Computed values

compound & space group & theory & remark & result \\
\hline
Nb3O10Pb2Tl & #12 & r²SCAN & - & ΔHf -2.37 eV per atom \\
H2KO4Ta & #157 & r²SCAN & - & atomic volume 11.7 Å³/atom \\
Ba2MgO6Te & #225 & DD-r2SCANH with spin-orbit coupling & - & Eg^dir − Eg (DD-r2SCANH) 0.00 eV \\
CuRb2S4V & #70 & r2SCAN+rVV10 & - & crystal density 3.32 g/cm³; energy relative to the most stable decomposition products 12 meV atom⁻¹; cohesive energy per atom 4.08 eV per atom \\
F6Rb3Tl & #139 & r²SCAN & - & crystal density 4.22 g/cm³; energy relative to the most stable decomposition products 103 meV atom⁻¹; cohesive energy per atom 3.51 eV per atom \\
GeO4Si & #113 & r²SCAN & - & hole effective mass in the heaviest direction 10.73 m_e; energy separation between the highest and second-highest valence bands at the VBM k-point 0.00 eV; smallest vertical gap to the next band up among states near the conduction band edge 1.87 eV; closest approach in energy of the top valence band to the next lower band around the VBM 0.00 eV; energy of the lowest opposite-spin conduction state above the conduction band minimum 0.00 eV; splitting between the spin-up and spin-down valence band maxima 0.00 eV \\
AsITe & #7 & r2SCAN+rVV10 & - & electron band mass 0.09 m_e \\
HfO4Zr & #7 & an optimally tuned hybrid (PBE-based) & - & optimally tuned short-range exact-exchange fraction 24.9 %; spatial spread of the Wannier orbital on which the hybrid functional is tuned 1.09 Å² \\
BeO3Ti & #9 & r²SCAN & - & ΔHf -3.07 eV per atom \\
B6Hg4O13 & #217 & r2SCAN, averaged at 300 K & - & average hole effective mass 13.34 m_e \\
CaI3(SCN) & P-1 & r2SCAN+rVV10 & without LO-TO splitting & maximum zone-center phonon frequency (no LO-TO splitting) 2172 1/cm \\
O6SbSr2Tl & #148 & r²SCAN & - & electron band mass 0.43 m_e \\